Simulation summary

rVV10 run on BiSb3Se4Te2 (space group Cm) finished: V/N = 31 Å³ per atom
r2SCAN run on Cd3AsClI2 (space group Pm), on the lattice of Cd3SbClI2 (remark: without LO-TO splitting) finished: highest Γ-point phonon frequency = 210 cm^-1
r2SCAN run on monoclinic Ge4MgO9 (space group C2) finished: mean bond length between the Mg site and its 7 nearest neighbours = 2.337 angstrom
HSE06 run on rhombohedral InLa3S6 (space group R3) finished: calculated band gap = 2.9 eV
r2SCAN run on orthorhombic Si2V (space group Fddd), -0.5% isotropic strain within the (100) plane (remark: without LO-TO splitting) finished: highest Γ-point phonon frequency = 489 cm^-1
optB86b-vdW run on orthorhombic CoGePtSi (space group Pmn21) finished: density of states within about 0.2 eV of the Fermi energy = 0.229 states/eV per atom
MS0 run on rhombohedral AlInS3 (space group R3m), +2.25% isotropic strain within the (0001) plane finished: calculated smallest direct gap = 2.490 eV
WC+SOC run on rhombohedral Br2CsI (space group R-3m) finished: calculated band gap = 1.6 eV
B3PW91 run on trigonal ordered Mg1.5Hg0.5PbS3 (space group P3m1), lattice fixed to that of Mg3Cd2HgS6 finished: calculated band gap = 1.9 eV
r2SCAN run on InGa2AlP4 (space group Cm) finished: lattice constant a = 13.06 angstrom, cell length b = 3.933 angstrom, length of lattice vector c = 6.835 angstrom, crystal density = 3.891 g/cm3, ⟨dNN⟩ = 2.379 angstrom, lattice parameter β (conventional cell) = 99.95 deg
EAM (force field) run on tetragonal Co2Cu2NiPt (space group P4/mmm), +0.5% isotropic strain within the (001) plane finished: ΔE vs. the undeformed cell = 0.212 meV per atom, avg. in-plane stress (+ = tension) = 0.581 GPa
LDA run on orthorhombic CsI5MgRb2 (space group Immm) (remark: doubtful) finished: hole effective mass (harmonic mean over directions) = 1.076 m0